compound  space group  theory  result
monoclinic FrCo₃O₆  C2/m  r2SCAN+U  ⟨V_Bader⟩(Fr) 43.8 Å³; ⟨V_Bader⟩(Co) 6.9 Å³; ⟨V_Bader⟩(O) 12.9 Å³
hexagonal Y₂PdGe₃  P6/mmm  r²SCAN  number of 4p electrons per germanium atom in filled states 3.0; E_F-referenced center of mass of the occupied Ge 4p partial DOS -3.63 eV
orthorhombic CsCuSc₂S₄  Cmcm  r2SCAN with spin–orbit coupling  hole-band spin splitting 0.00 meV; linear-in-k valence-band spin-splitting parameter 0.00 eV Å; spin-splitting energy ΔE (CB) 0.00 meV; spin-splitting strength α in the conduction band 0.00 eV Å
tetragonal Ta₂VPt  P4₂/mmc  r²SCAN  Drude plasma frequency 2.78 eV; Fermi velocity v_F (rms) 2.48 ×10⁵ m/s; bulk resistivity × electron mean free path 18.2 ×10⁻¹⁶ Ω m²; minimum unscreened plasma frequency 2.32 eV; ω_p,max 2.98 eV; electrical resistivity times electron mean free path (ρ·λ) for transport along the best axis 16.4 ×10⁻¹⁶ Ω m²
tetragonal Ti₃Mn₂Ag  P4/mmm  r²SCAN  mean ε2 over 800–2500 nm (interband only, no Drude term) 36
tetragonal La₂Cu₇Al  P-4m2  r²SCAN  width of the hyperbolic frequency range 0.00 eV; mean ε2 over 800–2500 nm (interband only, no Drude term) 48
rhombohedral NiRhO₂  R-3m  r2SCAN+U  Drude plasma frequency 5.37 eV; Fermi velocity v_F (rms) 5.61 ×10⁵ m/s; bulk resistivity × electron mean free path 10.9 ×10⁻¹⁶ Ω m²; minimum unscreened plasma frequency 2.82 eV; ω_p,max 6.26 eV; electrical resistivity times electron mean free path (ρ·λ) for transport along the best axis 8.74 ×10⁻¹⁶ Ω m²
orthorhombic SrZnOS  P2₁2₁2₁  r²SCAN  ⟨V_Bader⟩(Sr) 18.0 Å³; ⟨V_Bader⟩(Zn) 11.8 Å³; ⟨V_Bader⟩(O) 15.2 Å³; ⟨V_Bader⟩(S) 30.6 Å³
monoclinic FeCu₅  C2/m  r²SCAN  iron 3d density of states at the Fermi energy per eV per iron atom 1.18; copper 3d density of states at the Fermi energy per eV per copper atom 0.13
RbScTe2  P63/mmc  r2SCAN+rVV10 shifted to the HSE06 gap  real part of the refractive index at 589 nm with the electric field perpendicular to c 3.30; n_c(589 nm) 2.74
triclinic C₁₂H₁₈Co₃N₄O₁₈  P-1  r2SCAN+U+rVV10  300 K effective density of valence-band states N_V 4.7e+20 per cm³; splitting between the top valence band and the next same-spin band 0.05 eV; E_VBM − E_VBM(opposite spin) 0.18 eV
orthorhombic Co₃V₂O₈  Cmc2₁  r2SCAN+U  300 K effective density of valence-band states N_V 7.5e+19 per cm³; splitting between the top valence band and the next same-spin band 0.01 eV; E_VBM − E_VBM(opposite spin) 0.08 eV